Calculated properties

r2SCAN run on RuCoNi (C2/m), -1.5% uniaxial strain along [010] finished: magnetic moment per atom = 0.96 μ_B/atom
PBEsol run on Mn2ZnS4 (Fd-3m) finished: magnetic moment per atom = 0.59 μ_B/atom